First-principles data

Ta6CrOsRu4 (Immm) was studied in HSE06, where its electronic density of states near the Fermi level (within about 0.4 eV) equals 0.630 states/eV per atom.
Within v2-sregTM, Cu3SbTe4 (Fmm2, no. 42) (I-4 ordered phase) is found to have an electronic density of states near the Fermi level (within about 0.4 eV) of 0.379 states/eV per atom.
Ta3Si5C8 (P3m1, no. 156) was studied in r2SCAN, where its electronic density of states near the Fermi level (within about 0.4 eV) equals 0.253 states/eV per atom.
Within r²SCAN-L, TaTiPt10 (Pmmm, no. 47) is found to have an electronic density of states near the Fermi level (within about 0.4 eV) of 0.740 states/eV per atom.